Calculated properties

r²SCAN, for the best-conducting or the mean polarisation gives Pb3Zn17S17 (space group P3m1) (wavelength: 555, thickness: 200) (remark: above a zero of ε1 at 0.89 eV that is too damped to count) an energy ħω_pl of the lowest plasma resonance (highest-conductivity or mean polarisation) of 16.70 eV.